Computed values

(0 1 0) SnTaNbO6 surface (space group Cm), film thickness 3.8 Å
functional: DFT-PBEsol
ionization potential (IP): 6.61 eV

(1 0 0) Cs2IrClBr5 surface (space group I4mm), film thickness 3.7 Å
functional: r2SCAN+D3(BJ)-ATM
ionization potential (IP): 5.94 eV

(0 1 0) Cs2TiF4Cl2 surface (space group C2/m), film thickness 10.3 Å
functional: DFT-PBEsol
ionization potential (IP): 7.07 eV

RbNaMgO2 (space group C2/c), (001) surface, 4.6 Å film
functional: HLE16
ionization potential (IP): 3.75 eV

(1 0 0) BaMgBiH surface (space group P4/nmm), film thickness 4.7 Å
functional: HISS
ionization potential (IP): 3.50 eV

(0 0 1) Rb2ZrCl2I4 surface (space group C2/m), film thickness 6.4 Å
functional: hybrid DFT (HSE06)
ionization potential (IP): 6.53 eV

(1 0 0) Pb2HgS3 surface (space group C2/m), film thickness 18.0 Å
functional: hybrid DFT (HSE06)
ionization potential (IP): 4.79 eV

Cs2RbScF6, (110) film, about 13 Å thick (on the ordered crystal's own axes), with Cl for the outermost F
functional: hybrid DFT (HSE06)
ionization potential (IP): 6.72 eV